Computed values

K₂HgUI₆ [#146] | r2SCAN+U | K 3p orbital occupancy per atom 6.0 | occupied K 3p band center relative to the valence band maximum -13.45 eV | Hg 5d orbital occupancy per atom 10 | occupied Hg 5d band center relative to the valence band maximum -4.44 eV | U 6d orbital occupancy per atom 2.4 | U 5f orbital occupancy per atom 2.8
RbAgHgBr₅ [#15] | r2SCAN+rVV10 | Rb 4p orbital occupancy per atom 6.0 | band center ε_4p − E_F of occupied Rb states -9.55 eV | Ag 4d orbital occupancy per atom 9.6 | band center ε_4d − E_F of occupied Ag states -3.42 eV | Hg 5d orbital occupancy per atom 10 | band center ε_5d − E_F of occupied Hg states -6.11 eV
Pb₅Sn₃Br₁₆ [#8] | r2SCAN+rVV10 | Pb 6s orbital occupancy per atom 2.0 | occupied Pb 6s band center relative to the valence band maximum -6.85 eV | Pb 6p orbital occupancy per atom 1.4 | Sn 5s orbital occupancy per atom 2.0 | occupied Sn 5s band center relative to the valence band maximum -4.80 eV | Sn 5p orbital occupancy per atom 1.4
Tl₂HgPdF₆ [#225] | r2SCAN | Tl 6s orbital occupancy per atom 1.9 | occupied Tl 6s band center relative to the valence band maximum -3.88 eV | Tl 6p orbital occupancy per atom 0.4 | occupied Tl 6p band center relative to the valence band maximum -4.52 eV | Hg 5d orbital occupancy per atom 9.9 | occupied Hg 5d band center relative to the valence band maximum -5.58 eV
Sn(SH)I [#12] | r2SCAN+rVV10 | Sn 5s orbital occupancy per atom 1.9 | occupied Sn 5s band center relative to the valence band maximum -5.18 eV | Sn 5p orbital occupancy per atom 1.6 | H 1s orbital occupancy per atom 0.5 | occupied H 1s band center relative to the valence band maximum -5.24 eV | S 3p orbital occupancy per atom 4.5
MoFeNi₂ [#139] | r2SCAN | Mo 4d orbital occupancy per atom 5.5 | band center ε_4d − E_F of occupied Mo states -3.30 eV | Fe 3d orbital occupancy per atom 6.6 | band center ε_3d − E_F of occupied Fe states -3.16 eV | Ni 3d orbital occupancy per atom 8.8 | band center ε_3d − E_F of occupied Ni states -2.48 eV
In₂VBr₄ [#55] | r2SCAN+U+rVV10 | In 5s orbital occupancy per atom 1.9 | occupied In 5s band center relative to the valence band maximum -3.34 eV | In 5p orbital occupancy per atom 0.9 | V 3d orbital occupancy per atom 3.7 | occupied V 3d band center relative to the valence band maximum -1.27 eV | Br 4p orbital occupancy per atom 5.4
Y₃Cu₂Si₃ [#63] | r2SCAN | Y 4d orbital occupancy per atom 2.1 | band center ε_4d − E_F of occupied Y states -2.41 eV | Cu 3d orbital occupancy per atom 9.7 | band center ε_3d − E_F of occupied Cu states -3.78 eV | Si 3p orbital occupancy per atom 3.3 | band center ε_3p − E_F of occupied Si states -2.82 eV
KNa₂RhF₆ [#14] | r2SCAN | K 3p orbital occupancy per atom 6.0 | occupied K 3p band center relative to the valence band maximum -12.15 eV | Rh 4d orbital occupancy per atom 7.1 | occupied Rh 4d band center relative to the valence band maximum -1.75 eV | F 2p orbital occupancy per atom 5.7 | occupied F 2p band center relative to the valence band maximum -4.08 eV
Fr₂HCl [#166] | r2SCAN+rVV10 | H 1s orbital occupancy per atom 1.6 | occupied H 1s band center relative to the valence band maximum -0.12 eV | Cl 3p orbital occupancy per atom 5.8 | occupied Cl 3p band center relative to the valence band maximum -2.40 eV
La₂Mg₇ [#166] | r2SCAN | La 5d orbital occupancy per atom 2.8 | band center ε_5d − E_F of occupied La states -1.13 eV | La 4f orbital occupancy per atom 0.1 | band center ε_4f − E_F of occupied La states -0.69 eV
Sc₂NiIr₅B₂ [#127] | r2SCAN | Sc 3d orbital occupancy per atom 1.8 | band center ε_3d − E_F of occupied Sc states -3.17 eV | Ni 3d orbital occupancy per atom 8.6 | band center ε_3d − E_F of occupied Ni states -2.15 eV | Ir 5d orbital occupancy per atom 7.9 | band center ε_5d − E_F of occupied Ir states -3.64 eV
Mo₃SnN [#221] | r2SCAN | Mo 4d orbital occupancy per atom 5.1 | band center ε_4d − E_F of occupied Mo states -2.93 eV | Sn 5s orbital occupancy per atom 1.2 | band center ε_5s − E_F of occupied Sn states -9.17 eV | Sn 5p orbital occupancy per atom 2.7 | band center ε_5p − E_F of occupied Sn states -4.17 eV
Y₄ScTe₅ [#139] | r2SCAN+rVV10 | Y 4d orbital occupancy per atom 2.3 | Sc 3d orbital occupancy per atom 1.9 | band center ε_3d − E_F of occupied Sc states -2.99 eV | Te 5s orbital occupancy per atom 1.6 | band center ε_5s − E_F of occupied Te states -12.75 eV | Te 5p orbital occupancy per atom 4.5
Ra₂CeUO₆ [#225] | r2SCAN+U | U 5f orbital occupancy per atom 2.6 | occupied U 5f band center relative to the valence band maximum -3.37 eV | O 2p orbital occupancy per atom 4.8 | occupied O 2p band center relative to the valence band maximum -4.63 eV
ordered LaI₂.₅Cl₀.₅ [#6] | r2SCAN+rVV10 | La 5d orbital occupancy per atom 1.7 | La 4f orbital occupancy per atom 0.2 | occupied La 4f band center relative to the valence band maximum -1.41 eV | I 5p orbital occupancy per atom 5.3 | occupied I 5p band center relative to the valence band maximum -1.66 eV | Cl 3p orbital occupancy per atom 5.4